First-principles data

compound & space group & case & method & remark & result \\
\hline
Re2C & P63/mmc & - & PBEsol + Boltzmann transport & the same calculation in r2SCAN missed its lab check & ρa(673 K), phonon-limited 27.3 μΩ cm; electron-phonon resistivity at 673 K along [001] 11.0 μΩ cm; direction-averaged phonon-limited resistivity at 673 K 18.3 μΩ cm \\
aqueous Si(NH2)(OH)2-N(SiH3)2 & - & before any attack on the bond shown by the dash & ωB97M-V/SMD//B3LYP-D4 & - & Si-N WBO (bond to leaving group) 0.73; central Si atomic charge (IAO) 1.84 e; q_IAO(leaving N) -1.34 e; HOMO energy -9.826 eV; LUMO energy (may be a diffuse state) 0.737 eV \\